Computed values

r2SCAN+rVV10 run on Co4MnFe3 (Im-3m) (remark: doubtful) finished: formation energy referenced to the Pm-3m phases of CoFe and CoMn = -33.64 meV atom⁻¹